{"compound": "VScB4", "space_group": "P6/mmm", "system": "(11-20)-oriented surface, 7.6 Å thin film", "method": "DFT-HSE06", "remark": "doubtful: it includes the strain energy of another functional's geometry", "surface energy [J/m²]": 3.47}
{"compound": "K2Li2ThS4", "space_group": "C2/m", "system": "(010) surface, 4.1 Å film", "method": "DFT-r2SCAN", "surface energy [J/m²]": 0.50}
{"compound": "GaAgSc", "space_group": "Immm", "system": "(100)-oriented surface, 4.5 Å thin film", "method": "r2SCAN+D3(BJ)-ATM", "surface energy [J/m²]": 1.45}
{"compound": "Hf2MgC", "space_group": "R3m", "system": "(11-20)-oriented surface, 8.1 Å thin film", "method": "HISS", "remark": "doubtful: it includes the strain energy of another functional's geometry", "surface energy [J/m²]": 2.16}
{"compound": "BiInCuCo", "space_group": "Pmc2_1", "system": "(010)-oriented surface, 16.4 Å thin film", "method": "DFT (LDA)", "remark": "doubtful: it includes the strain energy of another functional's geometry", "surface energy [J/m²]": 0.68}
{"compound": "Mg2HgS3", "space_group": "Fdd2", "system": "(010) surface, 6.1 Å film", "method": "PET-OMat-S (machine-learned potential)", "surface energy [J/m²]": 0.40}
{"compound": "ZnSc2N", "space_group": "Cmcm", "system": "(001)-oriented surface, 8.8 Å thin film", "method": "DFT-r2SCAN", "surface energy [J/m²]": 1.48}
{"compound": "Al4Ni2RhIr", "space_group": "P4/mmm", "system": "(110)-oriented surface, 6.2 Å thin film", "method": "N12", "remark": "doubtful: it includes the strain energy of another functional's geometry", "surface energy [J/m²]": 2.02}